Calculations on the (010) face of orthorhombic SrSnS$_{3}$ (strontium tin sulfide) (Pnma) (7.7 Å slab) with PBEsol yield a surface energy γ of 0.59 J m⁻². With PBEsol, we obtain for the (001) surface of WMo2 (Fmmm) (13.3 Å film) a surface energy γ of 3.17 J m⁻². Calculations on the (100) orthorhombic Hf-Al compound Hf$_{2}$Al$_{3}$ surface (Fdd2) (7.1 Å slab) with PET-OMAD-S (machine-learned potential) yield a surface energy γ of 1.84 J m⁻². With PET-OMat-S (machine-learned potential), we obtain for the (11$\bar{2}$0) rhombohedral ordered Cs$_{0.5}$K$_{0.5}$Br surface (R$\bar{3}$m) (7.5 Å slab) a surface energy γ of 0.17 J m⁻². Calculations on the (10$\bar{1}$0) hexagonal magnesium monosulfide surface (P6$_{3}$mc) (10.4 Å slab) with SevenNet-0 (machine-learned potential) yield a surface energy γ of 0.67 J m⁻². Calculations on the (11-20) surface of PbAs2O6 (P-31m) (7.5 Å film) with RPBE (remark: doubtful: it includes the strain energy of another functional's geometry) yield a surface energy γ of 0.40 J m⁻². With PBEsol, we obtain for the (100) orthorhombic ordered In$_{0.2}$Ga$_{0.2}$Al$_{0.6}$As surface (Imm2) (6.1 Å slab) a surface energy γ of 0.77 J m⁻². With MACE-MPA-0 (machine-learned potential), we obtain for the (100) monoclinic aluminum orthoniobate surface (C2/m) (11.6 Å slab) a surface energy γ of 1.41 J m⁻². Calculations on the (100) face of monoclinic Sc$_{3}$In$_{2}$AlN$_{6}$ (scandium indium aluminum nitride) (C2/m) (4.8 Å slab) with PET-MAD-S 1.6 (machine-learned potential) yield a surface energy γ of 2.36 J m⁻². Calculations on the (010) marcasite iron ditelluride surface (12.3 Å slab) with PET-OMat-S (machine-learned potential) yield a surface energy γ of 0.67 J m⁻². With PET-OMat-S (machine-learned potential), we obtain for the (010) surface of InGaAlN3 (Cm) (8.1 Å film) a surface energy γ of 1.65 J m⁻². Calculations on the (11-20) surface of CsRbSnF6 (P3m1) (9.3 Å film) with revPBE (remark: doubtful: it includes the strain energy of another functional's geometry) yield a surface energy γ of 0.35 J m⁻². Calculations on the (110) tetragonal ordered Mg$_{0.6}$Zn$_{0.4}$O surface (I4/mmm) (4.3 Å slab) with r2SCAN (remark: doubtful: it includes the strain energy of another functional's geometry) yield a surface energy γ of 1.05 J m⁻². Calculations on the (001) surface of NiB (Cmcm) (7.4 Å film) with PBEsol yield a surface energy γ of 2.84 J m⁻². With SCAN, we obtain for the (110) zinc blende cadmium monosulfide surface (F$\bar{4}$3m) (6.2 Å slab) (remark: doubtful: it includes the strain energy of another functional's geometry) a surface energy γ of 0.50 J m⁻². Calculations on the (100) tetragonal Sr-Al compound SrAl$_{4}$ surface (I4/mmm) (11.0 Å slab) with r2SCAN yield a surface energy γ of 0.86 J m⁻².